Calculated properties

When PtTaSe4 [P2/m] is calculated with HSE06+D3(BJ) (remark: doubtful: it includes the strain energy of another functional's geometry), the configurational energy relative to the ordered P-3m1 structure containing 0% unlike pairs is 107.1 meV per atom.